Calculated properties

When a neutral Pd vacancy in L12 Pd3Pt (Pm-3m) (32-atom cell) is calculated with PBE (remark: doubtful), the DOS within ~0.4 eV of E_F is 1.583 states/eV per atom.
We ran PW91 on a neutral vacant iron site in B2 CoFe (supercell size: 32 atoms) (remark: doubtful) and found that its DOS within ~0.4 eV of E_F is 0.690 states/eV per atom and its spin polarization near E_F is -54.11 %.
We ran PBE on CaMgScGe2 (Cmmm) and found that its DOS within ~0.4 eV of E_F is 0.485 states/eV per atom.
We ran r²SCAN on a lutetium substitutional on yttrium in yttrium hexaboride (Pm-3m) (1/8 substitution) and found that its DOS within ~0.4 eV of E_F is 0.116 states/eV per atom.
We ran TPSS on a neutral vacant nitrogen site in Be2YN2Br (P-6m2) (supercell size: 24 atoms) (remark: doubtful) and found that its DOS within ~0.4 eV of E_F is 0.266 states/eV per atom.
When a tungsten substitutional on molybdenum in MoReS2Te2 (Imm2) (1/4 substitution) is calculated with r²SCAN+D3(BJ)-ATM, the DOS within ~0.4 eV of E_F is 0.388 states/eV per atom.
We ran PBE on AgCuAl2 (Pmm2) and found that its DOS within ~0.4 eV of E_F is 0.270 states/eV per atom.
We ran r²SCAN on ZrTiSi2 (P21/m) and found that its DOS within ~0.4 eV of E_F is 0.318 states/eV per atom.
When Mg2Cd3In3 (P1) is calculated with r²SCAN, the DOS within ~0.4 eV of E_F is 0.341 states/eV per atom.
When Ta3CN2 (Imm2) is calculated with PBE, the DOS within ~0.4 eV of E_F is 0.230 states/eV per atom.
When a lead substitutional on titanium in titanium(II) sulfide (P-6m2) (1/18 substitution) is calculated with GFN1-xTB (tight binding), the DOS within ~0.4 eV of E_F is 2.500 states/eV per atom.
When a lead substitutional on aluminum (next to 2 Cu and 2 Ru) in RuCu2Al6 (Cmmm) (8.33% Pb substitution) is calculated with LAK, the DOS within ~0.4 eV of E_F is 0.425 states/eV per atom.
When Fe3CoNi8 (Pmmm) is calculated with SCAN, the DOS within ~0.4 eV of E_F is 0.521 states/eV per atom, the spin polarization near E_F is -44.28 % and the largest on-site spin moment is 3.204 μ_B.
When bcc indium metal is calculated with PW91, the DOS within ~0.4 eV of E_F is 0.455 states/eV per atom.
We ran LAK on Pt4Ag4Mg3Pb (Pmm2) and found that its DOS within ~0.4 eV of E_F is 0.336 states/eV per atom.
When Ru2Al3 (I4/mmm) is calculated with r²SCAN, the DOS within ~0.4 eV of E_F is 0.277 states/eV per atom.
We ran PBEsol on CoPt2NiSi4 (Pm) (under +0.5% of biaxial strain in the (001) plane (on the ordered crystal's own axes)) and found that its DOS within ~0.4 eV of E_F is 0.274 states/eV per atom.
We ran LDA on Ag substituting for Na in Na2Au (I4/mcm) (1 in 16) and found that its DOS within ~0.4 eV of E_F is 0.284 states/eV per atom.
We ran r²SCAN on an aluminum substitutional on iron in Zr2Fe (I4/mcm) (1/8 substitution) and found that its DOS within ~0.4 eV of E_F is 0.970 states/eV per atom.
When Pd substituting for Pt in RuPt (P4/mmm) (under -1.6% of biaxial strain in the (001) plane, 12.5% Pd) is calculated with LDA (VWN), the DOS within ~0.4 eV of E_F is 1.285 states/eV per atom.
We ran r²SCAN on TaNb2Sb (Ama2) and found that its DOS within ~0.4 eV of E_F is 0.491 states/eV per atom and its excess enthalpy over a mechanical mixture of Pm-3n Nb3Sb and Pm-3n Ta3Sb is 0.642 meV atom⁻¹.
We ran PBEsol on a molybdenum substitutional on niobium in A15 triniobium aluminide (1/24 substitution) and found that its DOS within ~0.4 eV of E_F is 1.241 states/eV per atom.
We ran PBEsol on a neutral Fe-on-Cu antisite (10-fold site) in CuFeSe2 (P-42m) (32-atom cell) and found that its DOS within ~0.4 eV of E_F is 0.445 states/eV per atom, its spin polarization near E_F is -0.61 %, its net spin magnetic moment per cell is 2.865 μ_B and its largest on-site spin moment is 2.801 μ_B.
We ran PBEsol on a neutral Br-on-P antisite in Hg2PBr (R3m) (28-atom cell) (remark: doubtful) and found that its DOS within ~0.4 eV of E_F is 0.022 states/eV per atom.